DFT results

ordered Cd0.75Hg0.25Se0.25Te0.75 (Cm) was studied in PBEsol, where its formation energy equals -0.3 eV/atom.